HfRh4Zn2Si (P4/mmm); rMS-RPBEl (remark: doubtful: it includes the strain energy of another functional's geometry); E_form: -0.80 eV atom⁻¹
GaInSe3TeZn (P1), [100] axis strained uniaxially by +2.4%; DFT-HSE06; calculated band-gap energy: 1.94 eV